First-principles data

According to DFT-r2SCAN, monoclinic Sr₂Cu₂HfSe₅ [C2/m] (remark: doubtful: the gap is so narrow that the bands may be inverted) has an electron effective mass m* of 0.38 m₀.